## MnAuZn2 (I-4m2)
r2SCAN meta-GGA results
logarithmic volume derivative of the magnetic moment: 0.41
B: 113 GPa

## Pd-Pt-Au compound Pd$_{4}$PtAu$_{3}$ (I4/mmm)
r2SCAN meta-GGA results
average QTAIM atomic volume of Pd: 14.8 Å3
average QTAIM atomic volume of Pt: 17.0 Å3
average QTAIM atomic volume of Au: 17.0 Å3

## KHBr (C2/m)
r2SCAN+rVV10 results
energy separation between the two highest valence bands: 0.09 eV

## RbAgTcCl6 (P-31c)
r2SCAN+rVV10 results
Cl 3p electron count per atom (filled states): 5.5
VBM-referenced center of mass of the occupied Cl 3p partial DOS: -2.68 eV

## BaSb$_{2}$Se$_{4}$ (P2$_{1}$/c)
r2SCAN+rVV10 results
calculated minimum direct energy gap: 1.50 eV
calculated E$_{gap}$ with SO coupling: 1.23 eV

## nickel vanadium sulfide NiV$_{2}$S$_{4}$ (Fd-3m)
r2SCAN meta-GGA results
imaginary part of the dielectric constant due to interband transitions at 3 eV: 9.8
imaginary part of the dielectric constant due to interband transitions at 5 eV: 7.8

## LiNbO$_{2}$F$_{2}$ (P2$_{1}$/c)
r2SCAN meta-GGA results
Nb 4d electron count per atom (filled states): 2.4
VBM-referenced center of mass of the occupied Nb 4d partial DOS: -3.35 eV
O 2p electron count per atom (filled states): 4.8
VBM-referenced center of mass of the occupied O 2p partial DOS: -1.70 eV
F 2p electron count per atom (filled states): 5.6
VBM-referenced center of mass of the occupied F 2p partial DOS: -2.80 eV

## ZrPO$_{4}$ (Cm)
r2SCAN meta-GGA results
distance between the nearest phosphorus and oxygen atoms: 1.51 Å
distance between the nearest zirconium and oxygen atoms: 1.91 Å

## potassium strontium vanadium oxide K$_{2}$SrV$_{4}$O$_{12}$ (P4/nbm)
r2SCAN meta-GGA results
K$_{0}$: 43 GPa

## Ba$_{4}$NiSbO$_{8}$ (Cmmm)
HSE06 hybrid DFT results
calculated electronic band gap: 2.0 eV

## Mg6Pd2Bi (Immm)
r2SCAN meta-GGA results
average Bader charge of Mg: 1.40 e
average Bader charge of Pd: -3.07 e
average Bader charge of Bi: -2.24 e

## manganese palladium phosphide Mn$_{3}$Pd$_{20}$P$_{6}$ (Fm-3m)
r2SCAN meta-GGA results
EFG tensor eigenvalue V$_{zz}$ for P: 1.80 ×10²¹ V/m²
quadrupole asymmetry parameter for phosphorus: 0.01

## lithium scandium gallium sulfide Li$_{4}$Sc$_{3}$GaS$_{8}$ (R-3m)
r2SCAN + spin-orbit coupling results
valence-band spin-orbit splitting Δ$_{SO}$: 0.097 eV
spin-orbit-induced spin splitting in the valence band: 0.00 meV
spin-splitting parameter α of the valence band: 0.00 eV Å
conduction-electron spin splitting: 0.00 meV
CB spin-splitting coefficient α: 0.00 eV Å

## 1T-TaTe$_{2}$ (P-3m1)
r2SCAN+rVV10 results
formation enthalpy: -0.4 eV/atom

## Ti-V-Pd compound TiVPd$_{14}$ (P4/mmm)
r2SCAN meta-GGA results
V/N: 15 A^3/atom

## Rb2PbSeS (P21/m)
r2SCAN+rVV10 results
electron band mass: 0.53 m_0